The ligand transfer F* + AlCl(CH3)2 → Cl* + AlF(CH3)2, which hands Cl to a top Zr atom (originally bonded to 5 F and 3 O) on fluorine-terminated m-ZrO2(-111) with a F surface density of 18.0 nm⁻² (1.33 nm² cell) was studied in r²SCAN+rVV10 (remark: the starting site has a lower form; the surface is metastable, as it has a lower form), where its zero-point correction to the activation barrier from the adsorbed state equals -0.02 eV, its zero-point contribution to the energy of the transition state above the separated reactants equals 0.04 eV and its zero-point vibrational energy correction to the adsorption energy before reaction equals 0.06 eV.
An O atom (bonded to 2 Si at 1.61 to 1.71 Å with an angle of 130°; 2.7 Å from the defect's centre; 1.4 Å into the amorphous SiO2 from the interface) at interstitial H (charge -1; at the interface) in a stack of film of SiO2 on (110) Si0.75Ge0.25 fully strained to Si was studied in HSE06 hybrid DFT (remark: one small model of the interface), where its IAO-derived net atomic charge q(O) in the ground state equals -0.93 e.
Al dissolved interstitially in amorphous silicon nitride SiN:H with 20% H (charge +1, mean over cells) was studied in DD-PBE0 on r²SCAN geometries (remark: not checked against measurements; the glass is a bond-switching model; may be too low, as a lower state was found; a lower path may be missing; the guest binds to a flaw of the glass in some cells), where its barrier for 10 Å migration out of its deepest site equals 3.64 eV.
Within rev-vdW-DF2, an adatom of S on free-standing monolayer WS2 (2H) under 2% biaxial compression (remark: such values missed their lab check) is found to have a (0/-) acceptor level above the valence band of 2.11 eV, a (0/-) acceptor level below the conduction band of -0.24 eV and a charge-state transition energy E(0/-1) on the absolute vacuum scale of -3.73 eV.
Within transition-state theory on optB88-vdW//r²SCAN+rVV10, HfCl4 adsorbed on a full inhibitor layer of ethanol (bound by EtOH + OH* → C2H5O* + H2O; 5.4 per nm²), less one molecule per cell, on amorphous Al2O3 surface bearing 7.2 OH groups per nm² (1.11 nm² cell, gas at 10 Pa) (remark: not checked against measurements; one patch of a glass that a learned potential made; the slab has a lower form; with estimated vibrations) is found to have a log10(θ) at adsorption-desorption equilibrium for the intact molecule, 250 °C, reactions ignored of 0.0.
The etch step (*N)SiF3 + HF(g) + NH3(g) → *NH + NH3(g) + SiF4(g) (HF breaking the last Si-N back bond, with NH3 as the proton's relay; once the site has reacted with 2 HF) on amorphous Si3N4 with 4.3 F and 4.3 NH per nm² (at the Si that starts bonded to F at 1.57, F at 1.58, F at 1.58 and N at 1.67 Å, whose 1.67 Å bond breaks, 1.16 nm² cell) was studied in rev-vdW-DF2//r²SCAN+rVV10 (remark: r2SCAN+rVV10 missed its lab check on barriers; its edge-sharing tetrahedra may be unusually reactive; one patch of a glass that a learned potential made; one site of one small amorphous model; the surface is metastable, as it has a lower form), where its activation energy from the adsorbed state equals 0.63 eV, its ΔETS vs. isolated reactants equals -0.69 eV, its ΔE‡_rev (adsorbed products → TS) equals 0.35 eV and its overall activation energy (maximum energy rise from any state to any later state, desorption included) equals 0.87 eV.
a substrate-free HfO2 film with a thickness of 5 cation layers, cut parallel to the (111) plane of the polar Pca21 crystal (polar axis c, 1×2 cell, with 3 × (OH⁻ added on the positive face and H⁺ added on the negative face) per 90 Å² cell) was studied in PBEsol on r²SCAN+rVV10 geometries (remark: not checked against measurements), where its E_rel of the parent crystal (reference: bulk monoclinic P21/c) equals 60.0 meV per cation.
Within r²SCAN-D4//ωB97X-D3(BJ), the gas-phase dissociative ionization e⁻ + PtMe2(cod) → PtMe2⁺ + cod + 2 e⁻ (cod: 1,5-cyclooctadiene) (remark: not checked against measurements) is found to have a thermochemical reaction threshold ΔE(0 K) of 10.98 eV.
Within optB88-vdW//rev-vdW-DF2, cyclo[CH(SiH)CHCHCHCH] adsorbed on Si-terminated ZrSi2(021) (axes c < a < b) (remark: the same calculation in rev-vdW-DF2 missed its lab check) is found to have a formation energy E_f with respect to gaseous SiH4, CH4 and H2 of 4.80 eV.
Within r²SCAN-D4//PBE0-D3(BJ), the gas-phase reaction CoCp(C2H4)2 + H2 → CoH(C2H4)2 + CpH (remark: not checked against measurements; a ground state's spin is unsure) is found to have a ΔH_298K for the reaction of 183.0 kJ mol⁻¹.
the reaction of TaCl5 with H2O2 to form Ta(OOH)Cl4 and HCl in the gas phase was studied in transition-state theory with Eckart tunneling on ωB97M-V//ωB97X-D3(BJ) (remark: this method missed its lab check on rates), where its log10(k∞/cm³ molecule⁻¹ s⁻¹) at 100 °C equals -16.1, its log10(k∞/cm³ molecule⁻¹ s⁻¹) at 200 °C equals -15.6, its log10(k∞/cm³ molecule⁻¹ s⁻¹) at 300 °C equals -15.3 and its log10(k∞/cm³ molecule⁻¹ s⁻¹) at 400 °C equals -15.0.
the reaction Ir(EtCp)(cod)* → Ir(EtCp)* + cod* on Ir(111) precovered with 5.0 O per nm² (1.61 nm² cell, cod: 1,5-cyclooctadiene) was studied in harmonic transition-state theory on r²SCAN+rVV10//rev-vdW-DF2 (remark: the same calculation in rev-vdW-DF2 missed its lab check on clean surfaces' barriers; the barrier may be too high, as the path starts above the reactants' lowest state; DFT didn't follow the whole path; may be too fast, as any rise to the separated fragments isn't counted), where its log10 kf(200 °C) in s⁻¹ equals -3.1, its log10 kf(300 °C) in s⁻¹ equals -0.3 and its log10 kf(400 °C) in s⁻¹ equals 1.7.
cleavage of oxygen from surface-bound MoOI4, with MoI4 and O both staying adsorbed, on tetragonal MoSi2(112) terminated by silicon was studied in RPBE//rev-vdW-DF2 (remark: the surface itself rearranges; an earlier saddle may be higher), where its activation energy (Ea) relative to the adsorbed reactant state equals 0.58 eV.
missing N atom near the interface of an Al2O3 film on Al0.25Ga0.75N(0001) (1.5 Å into the Al0.25Ga0.75N from interface 1, the Ga face, (0001), of Al0.25Ga0.75N against Al2O3, at a site bonded to 1 Al + 3 Ga) was studied in HSE06 hybrid DFT (remark: one site in one model; a metastable level; the defect moves or rebonds away from this site; not converged with the cell's size; this method missed its lab check; includes rebonding), where its position of the vertical +2 → +1 level above the top of the valence band of Al0.25Ga0.75N equals 2.83 eV, its Franck-Condon relaxation energy in charge state +1 after the vertical transition from +2 equals 1.26 eV, its position of the vertical +1 → +2 level above the top of the valence band of Al0.25Ga0.75N equals 0.35 eV, its Franck-Condon relaxation energy in charge state +2 after the vertical transition from +1 equals 1.22 eV and its ΔQ between the relaxed geometries of charge states +2 and +1 equals 3.9 amu^½ Å.
Within r²SCAN-D4/SMD//B3LYP-D4 with no outer waters, the aqueous equilibrium [ReO2F3(HF)] + HF ⇌ [ReOF5(H2O)] (remark: not checked against measurements, and ωB97M-V/SMD's mean absolute error on binding constants is 8.1 log units) is found to have a log K at 25 °C of -10.5.
the self-trapped-hole peroxide state (q = +2) in amorphous Ga2O3 (on atoms within a few Å of an O site at the top of the valence band, originally bonded to Ga at 1.84 Å, Ga at 1.90 Å) was studied in HSE06 (relaxed in HSE06) (remark: a learned potential made the glass; not checked against measurements, and a related check on crystals missed; one site in one model; includes a lasting rearrangement of the glass), where its effective correlation energy U equals -0.13 eV.
Aniline adsorbed on bare Ta(110) slab (1.23 nm² cell) was studied in transition-state theory on optB88-vdW//r²SCAN+rVV10 (remark: not checked against measurements), where its Arrhenius activation energy Ea,des for desorption of the intact molecule, T = 250 °C equals 2.91 eV, its decadic logarithm of the molecular desorption rate constant in s⁻¹ at 150 °C equals -15.3, its decadic logarithm of the molecular desorption rate constant in s⁻¹ at 250 °C equals -8.6, its decadic logarithm of the molecular desorption rate constant in s⁻¹ at 350 °C equals -4.1 and its decadic logarithm of the molecular desorption rate constant in s⁻¹ at 450 °C equals -0.9.
A Zn atom (neighbours O at 1.93, 1.96, 2.16 and 2.18 Å; H at 1.64 Å; nearest metal Zn at 2.83 Å; 1.64 Å from the defect) at interstitial H (charge 0; as H on metal; nearest metals Zn at 1.6 Å, Zn at 1.8 Å, In at 2.7 Å, Zn at 2.9 Å and Zn at 2.9 Å) in amorphous In-Zn-O with In:Zn = 1:5 was studied in r2SCAN meta-GGA (remark: a learned potential made the glass; the structure isn't a minimum in HSE06; the isotropic part lacks core polarization; this form is never the stable one in HSE06), where its contact hyperfine coupling to the Zn-67 nucleus equals -6.9 MHz, its smallest-magnitude ⁶⁷Zn A-tensor principal component equals 10.9 MHz, its ⁶⁷Zn HFC tensor principal value of intermediate magnitude equals -12.0 MHz and its largest-magnitude principal value of the ⁶⁷Zn hyperfine tensor equals -19.6 MHz.
Within r²SCAN+rVV10, wurtzite-type GaN ((0001) film at +1% biaxial strain) (remark: not checked against measurements) is found to have an electromechanical coupling coefficient k_t² of 2.2 %.
Within rev-vdW-DF2, an ordered monolayer of the phosphonic acid C4H11O3P (R-PO(OH)2 → RPO3* + H2, R = butyl) on unmodified copper (100) (4.51 molecules per nm², 2 per cell) (remark: this kind of calculation missed its lab check) is found to have a film thickness from the topmost atom of the uncoated substrate to the topmost atom of the monolayer, ignoring hydrogen of 6.8 Å.
the gas-phase reaction BH2OCH(CH2N(CH3)2)(CH3) → CH3N(CH3)CH2CHCH2 + BH2OH was studied in optB88-vdW//PBE0-D3(BJ) (remark: the same calculation in ωB97M-V missed its lab check on main-group barriers), where its activation enthalpy of an individual reaction step at 298 K equals 236.7 kJ mol⁻¹.
Interstitial F in MgO [Fm-3m] was studied in HSE06 hybrid DFT (remark: the guest may have taken a host atom's site), where its nearest-neighbor F-Mg distance (charge state +1) equals 2.10 Å.
The reaction HCOOH → CH2O2(CH3)* (in which the surface's Si-C bond parts, with what it took from the surface in brackets) on methylated amorphous SiO2 with 2.8 Si-CH3/nm² and 1.4 OH/nm² (model of SiOCH) (1.45 nm² cell, gas at 10 Pa) was studied in transition-state theory on HSE06-D3(BJ)//r²SCAN+rVV10 (remark: r2SCAN+rVV10 missed its lab check on sticking probabilities; one patch of a glass that a learned potential made; the slab may have a lower form; with estimated vibrations), where its log10 of the forward rate constant from the adsorbed state (s⁻¹) at 250 °C equals -19.4.
The reaction O-H* + GeH4 → O-GeH3* + H2 on amorphous Si2N2O with 1.7 NH2, 3.4 OH and 3.4 NH per nm² (1.18 nm² cell) was studied in rev-vdW-DF2//r²SCAN+rVV10 (remark: r2SCAN+rVV10 missed its lab check on barriers; its edge-sharing tetrahedra may be unusually reactive; one patch of a glass that a learned potential made; the slab has a lower form), where its activation barrier from the adsorbed state equals 1.48 eV and its saddle-point energy relative to the isolated reactants equals 1.24 eV.
Within HSE06 on r²SCAN geometries, Li substituting for Zn at an intrinsic stacking fault (ISF) on (111) in ZnSe [F-43m, #216] (charge -1) (remark: not checked against measurements) is found to have a dopant segregation energy at the site closest to the fault plane, taken from the side of the polar fault with the lower dopant energy, negative values meaning segregation is favored of 0.004 eV and a dopant segregation energy at the most favorable site near the fault, taken from the side of the polar fault with the lower dopant energy, negative values meaning segregation is favored of -0.004 eV.
the pre-reactive complex in the gas-phase reaction of WCl5 with (CH3)3CNH2 forming W((CH3)3CNH)Cl4 and HCl (doublet) was studied in r²SCAN-D4//ωB97X-D3(BJ) (remark: not checked against measurements; strong spin-orbit coupling is left out), where its ΔH_298 with respect to the isolated reactants equals -122.4 kJ mol⁻¹.
Within HSE06 on r²SCAN geometries, a Ga atom (bonded to 4 O; 3.86 Å from the defect) at an O vacancy holding one H (charge +1; as H on metal; the missing O was bonded to 2 In and 2 Ga; nearest metals In at 2.0 Å, Ga at 2.3 Å, In at 2.3 Å, Ga at 2.4 Å and In at 2.9 Å) in amorphous oxide with a metal composition of In:Ga:Zn = 3:2:1 (remark: such values missed their lab check; a learned potential made the glass; the sign means little, as η is near 1) is found to have a ⁷¹Ga QCC (C_Q) of -15.4 MHz.
Within optB88-vdW on rev-vdW-DF2 geometries, an ordered monolayer of the phosphonic acid C18H39O3P (R-PO(OH)2 → RPO3* + H2, R = octadecyl) on unmodified tungsten (110) (4.72 molecules per nm², 1 per cell) (remark: not checked against measurements) is found to have a per-molecule reaction energy ΔEr (from the uncoated surface and gaseous reactant, ΔEr < 0 favorable) of -5.63 eV.
perovskite SrTiO3 with 1 Mg for Ti and 1 O vacancy in 4 formula units (lowest arrangement found, stress-free, space group Pm, pseudocubic axes a ≤ b ≤ c, single domain at 0 K and fixed strain) was studied in r²SCAN+rVV10 with PBEsol's Born charges and ε∞ (remark: this method missed its lab check; the cell is polar, so this may be a frozen ferroelectric's response; omits the quantum motion that keeps real SrTiO3 non-polar), where its effective dielectric constant along the c axis over a ±1 MV/cm field range equals 121, its P(1 MV/cm) − P(0) along c in the stiffer sense equals 10.57 μC/cm², its energy-storage density W at E = 1 MV/cm (E ∥ c, stiffer polarity) equals 3.95 J/cm³, its induced polarization P_ind at E = 1 MV/cm (along c, softer polarity) equals 10.71 μC/cm² and its energy storage density at 1 MV/cm in the softer direction along the c axis equals 3.87 J/cm³.
the pre-reaction complex of the gas-phase ligand exchange MoO2Cl2 + AlI3 → MoO2ClI + AlClI2 (singlet) was studied in PBE0-D3(BJ)//ωB97X-D3(BJ) (remark: not checked against measurements), where its ΔH_298 with respect to the isolated reactants equals -79.5 kJ mol⁻¹.
Within ωB97M-V/SMD//B3LYP-D4 with 12 explicit outer waters, [CeCl2(H2O)6]2+ (solvent: water) (square antiprismatic, singlet) is found to have a total IAO charge of the explicit outer hydration shell of 0.74 e.
Within BEEF-vdW on rescaled rev-vdW-DF2 geometries, C in place of one N atom 2.4 Å below the N-terminated ε-TaN(10-11) surface (remark: the same calculation in rev-vdW-DF2 missed its lab check on pure metals; reference state: run without spin, though it may be magnetic) is found to have a segregation energy relative to the equivalent site 4.8 Å below the surface (negative if this site is favored) of -0.11 eV.